Simulation summary

r2SCAN meta-GGA gives PbTi3O7 (space group P21/m, #11) a theoretical band-gap energy of 2.4 eV.

HSE06 hybrid DFT gives Si2O(BO3)2 (space group P321) a theoretical band-gap energy of 7.6 eV.

GGA-PBEsol predicts that BiNiPd2Te3 (space group P3m1, #156) has a theoretical band-gap energy of 0.0 eV.

r2SCAN meta-GGA gives Sr15AcBiCr15O64 (space group P1, #1) a theoretical band-gap energy of 2.3 eV.

HSE06 hybrid DFT predicts that GeSi3C4 (space group P63mc, #186) has a theoretical band-gap energy of 3.2 eV.

HSE06 hybrid DFT gives Zn2InAsTe2 (space group Imm2, #44) a theoretical band-gap energy of 1.5 eV.

HSE06 hybrid DFT gives ZnGe2S3 (space group Imm2, #44) a theoretical band-gap energy of 2.4 eV.

HSE06 hybrid DFT predicts that Cu4TiS4 (space group I-42m) has a theoretical band-gap energy of 2.5 eV.

HSE06 hybrid DFT predicts that PbAl2O4 (space group Cm) has a theoretical band-gap energy of 4.6 eV.

r2SCAN meta-GGA gives CuP15 (space group P21/c, #14) (spin-unpolarized) a theoretical band-gap energy of 1.3 eV.

HSE06 hybrid DFT predicts that ScIrO4 (space group P21/c, #14) has a theoretical band-gap energy of 1.2 eV.

HSE06 hybrid DFT gives LiSrAs (space group P63/mmc, #194) a theoretical band-gap energy of 1.9 eV.